Computed values

Within r2SCAN+rVV10 with HSE06 band edges, F_Cl in C21H14BrClN2 (space group P-1) (in equilibrium with the phases into which the crystal would decompose) is found to have a defect formation energy at mid-gap of -0.07 eV.
Within r2SCAN+rVV10 with HSE06 band edges, Y_Th in Rb2S4SrTh (space group P2/m) (in the growth that favours it most) is found to have a defect formation energy at mid-gap of 0.15 eV.